Simulation summary

Within DD-r2SCAN, a Ni-for-Si substitution (Ni_Si) in 4H-silicon carbide (hexagonal Si site, spin moment 3 μB in charge state -1 and 2 μB in charge state -2) (remark: such barriers missed their lab check, and real ones can be far lower) is found to have an Eb,n (classical, CC diagram, q = -1 before capture) of 0.49 eV and an activation barrier for capture of an electron at charge -1, Marcus model of 0.49 eV. Within HISS, Sr on Hf's site next to interstitial H in monoclinic HfO2 (P21/c) (net spin 1 μB at charge -2 and 0 μB at charge -3) (remark: one charge is never the lowest (negative U); the pair isn't bound at some charges; one vibration describes it poorly; the host also self-traps holes; from an extrapolated curve; such barriers missed their lab check, and real ones can be far lower) is found to have a classical hole trapping barrier from configuration-coordinate potential energy curves, defect charge -3 before capture of 0.83 eV. The In–B complex (In_Si–B_Si) in diamond cubic silicon (total magnetic moment 1 μB for q = -1 and 0 μB for q = -2) was studied in HISS (remark: the pair isn't bound at some charges; such barriers missed their lab check, and real ones can be far lower), where its Eb,n (classical, CC diagram, q = -1 before capture) equals 0.13 eV, its activation barrier for capture of an electron at charge -1, Marcus model equals 0.18 eV and its Marcus barrier for hole capture in charge state -2 equals 0.45 eV. Within HISS, the vacancy–N complex (V_O–N_O) in IGZO (InGaZnO₄) (P2/m) (ordered cations, O-site coordination 2 Ga + 2 Zn (2.03 Å mean) and 3 In + 1 Zn (2.12 Å mean), magnetic moment 0 μB at charge +3 and 1 μB at charge +2) (remark: one charge is never the lowest (negative U); a lower electronic state was found; the pair isn't bound at some charges; one vibration describes it poorly; from an extrapolated curve; such barriers missed their lab check, and real ones can be far lower) is found to have an Eb,n (classical, CC diagram, q = +3 before capture) of 0.80 eV. The H–B complex (Hᵢ–B_Si) in beta-silicon nitride (P6₃/m) (spin-polarized, total moment 0 μB at charge state 0 and 1 μB at charge state -1, not the lowest-energy structure but a metastable one at charge state 0) was studied in HISS (remark: a lower electronic state was found; one charge is never the lowest (negative U); the carrier changes its orbital on the way; one vibration describes it poorly; such barriers missed their lab check, and real ones can be far lower), where its classical hole trapping barrier from configuration-coordinate potential energy curves, defect charge -1 before capture equals 0.00 eV. Within DD-r2SCAN, the Ga self-interstitial (Gaᵢ) in monoclinic gallium oxide (total magnetic moment 1 μB for q = +2 and 0 μB for q = +1) (remark: one charge is never the lowest (negative U); from an extrapolated curve; such barriers missed their lab check, and real ones can be far lower) is found to have an Eb,n (classical, CC diagram, q = +2 before capture) of 0.01 eV. Within HSE06, an Ir-for-Al substitution (Ir_Al) in α-alumina (total magnetic moment 1 μB for q = -1 and 2 μB for q = -2) (remark: one charge is never the lowest (negative U); the spin is unsure; the carrier changes its orbital on the way; such barriers missed their lab check, and real ones can be far lower) is found to have an Eb,n (classical, CC diagram, q = -1 before capture) of 0.10 eV and an activation barrier for capture of an electron at charge -1, Marcus model of 0.09 eV. Co on Zr's site in monoclinic ZrO2 (P21/c) (net spin 4 μB at charge -1 and 3 μB at charge -2) was studied in HSE06 (remark: such barriers missed their lab check, and real ones can be far lower), where its Eb,n (classical, CC diagram, q = -1 before capture) equals 1.24 eV and its activation barrier for capture of an electron at charge -1, Marcus model equals 1.26 eV. Within DD-r2SCAN, C on O's site next to interstitial H in α-quartz SiO2 (P3221) (net spin 1 μB at charge 0 and 0 μB at charge -1) (remark: such barriers missed their lab check, and real ones can be far lower) is found to have an Eb,n (classical, CC diagram, q = 0 before capture) of 1.22 eV and an activation barrier for capture of an electron at charge 0, Marcus model of 1.10 eV. N on Al's site in wurtzite AlN (P63mc) (net spin 1 μB at charge -1 and 2 μB at charge -2) was studied in r²SCAN (remark: the carrier changes its orbital on the way; one vibration describes it poorly; such barriers missed their lab check, and real ones can be far lower), where its Eb,n (classical, CC diagram, q = -1 before capture) equals 0.19 eV. Within r²SCAN, a Ga vacancy (V_Ga) in wurtzite gallium nitride (total magnetic moment 2 μB for q = -1 and 1 μB for q = -2) (remark: such barriers missed their lab check, and real ones can be far lower) is found to have an Eb,n (classical, CC diagram, q = -1 before capture) of 0.56 eV, an activation barrier for capture of an electron at charge -1, Marcus model of 0.33 eV and a Marcus barrier for hole capture in charge state -2 of 0.80 eV.